DFT results

PBE+D3(BJ) run on trigonal palladium thiophosphate (Pd₃P₂S₈) (space group P3̄m1), Sn dopant on a P site (Sn_P), sublattice concentration 1/4 (remark: doubtful) finished: total magnetic moment per cell = 0.209 Bohr magnetons, largest atomic spin magnetic moment = 0.037 Bohr magnetons
GGA-PBEsol run on hexagonal zirconium nitride (ZrN) (space group P6₃/mmc), (101̄0) surface plane, slab thickness = 5.5 Å finished: density of states N(E) averaged over approximately E_F ± 0.2 eV = 0.375 states/eV per atom
PET-OMat-S (machine-learned potential) run on (112̄0)-oriented hexagonal PdCo surface (space group P6̄m2), slab thickness = 8.0 Å finished: surface energy per unit area = 1.69 J/m^2
r²SCAN run on (101̄0)-oriented hexagonal ThNa₂F₆ surface (space group P6̄2m), slab thickness = 20.7 Å finished: calculated minimum direct band gap = 7.284 eV
PBEsol+D3(BJ) run on rhombohedral indium(III) telluride (In₂Te₃) (space group R3̄m), 2D sheet, thickness 1 layer finished: density of states N(E) averaged over approximately E_F ± 0.2 eV = 0.400 states/eV per atom
PET-OMat-S (machine-learned potential) run on rhombohedral GeBiTe₂ (space group R3̄m), neutral vacancy on the Bi sublattice (V_Bi), relative to the pure elements, supercell of 28 atoms finished: formation enthalpy = -0.85 eV
GGA-PBEsol run on willemite-II silicon nitride, In dopant on a Si site (In_Si), sublattice concentration 1/12 (remark: doubtful: it includes the strain energy of another functional's geometry) finished: ΔE_sub = 4.78 eV
r²SCAN+rVV10 run on zinc-blende GaAs (space group F-43m), Sn substituting for Ga, 1 in 16 finished: calculated widest DOS gap near the Fermi level E_F = 0.788 eV, calculated HOMO-LUMO energy gap ΔE_HL = 0.000 eV; vs experimental value: undoped GaAs (F-43m): band gap 1.4 eV (300 K)
GGA-PBEsol run on (101̄0)-oriented rhombohedral Bi₂Nb₃Ti₃ surface (space group R32), slab thickness = 8.7 Å finished: electron work function = 3.77 eV
GGA-PBE run on Ti3GeAs4O2 (space group P1) (remark: doubtful: the cell and its end members may not have kept one structure) finished: formation energy referenced to the Cmc21 phases of Ge₂As₂O and Ti₂As₂O = 91.32 meV atom⁻¹
PBE+D3(BJ) run on monoclinic ZrHf₃S₈ (space group C2/m), 2D sheet, 2 layers thick finished: ionisation energy = 6.34 eV
r²SCAN run on orthorhombic Al₃NPAs (space group Imm2), Ge dopant on an Al site (Ge_Al) (site 1 of 3), sublattice concentration 1/15 finished: ΔE_sub = 1.88 eV
PBE+U run on orthorhombic NiCu₂O₄ (space group Imma) (remark: doubtful: it includes the strain energy of another functional's geometry) finished: formation energy referenced to the Fd3̄m phases of Ni₃O₄ and Cu₃O₄ = -120.7 meV atom⁻¹
GGA-PBEsol run on YTaSi2 (space group Pmc21), (010) surface, 10.6 Å film finished: density of states N(E) averaged over approximately E_F ± 0.2 eV = 0.588 states/eV per atom
GGA-PBE run on SnGeSSe (space group R3m), (11-20) surface, 8.0 Å film finished: electron affinity (EA) = 3.67 eV
MACE-MPA-0 (machine-learned potential) run on hexagonal TaSiC₂ (space group P6₃mc), Cr dopant on a Ta site (Cr_Ta), sublattice concentration 1/8 finished: ΔE_sub = 0.73 eV
GGA-PBEsol run on NbMoB4 (space group P6/mmm) finished: second-order elastic constant C33 = 458.7 GPa, second-order elastic constant C44 = 191.9 GPa
AM05 run on tetragonal AgNaCs₂F₆ (space group I4/mmm) finished: calculated energy band gap = 0.38 eV
r²SCAN run on (1 1 0)-oriented α′-FeCo surface, slab thickness = 12.1 Å finished: surface energy per unit area = 2.67 J/m^2
GGA-PBEsol run on (1 0 0)-oriented orthorhombic TiHfCSi surface (space group Pmn2₁), slab thickness = 6.1 Å finished: surface energy per unit area = 2.45 J/m^2
GGA-PBE run on MgCu2 (space group Fd-3m), neutral Cu vacancy, 24-atom cell finished: average outward displacement of the defect's nearest neighbors = -0.052 angstrom, maximum host-atom displacement = 0.054 angstrom
PET-OMat-S (machine-learned potential) run on hexagonal ZrSSe (space group P6₃mc), neutral Se self-interstitial (Seᵢ), relative to the pure elements, supercell of 24 atoms (remark: doubtful: it includes the strain energy of another functional's geometry) finished: formation enthalpy = 1.02 eV
GGA-PBEsol run on orthorhombic NbTi₂Hf₂C₅ (space group Imm2) finished: density of states N(E) averaged over approximately E_F ± 0.4 eV = 0.222 states/eV per atom
MACE-MPA-0 (machine-learned potential) run on orthorhombic Sn₄Cu (space group Ccce) finished: volume = 24.6 Å^3/atom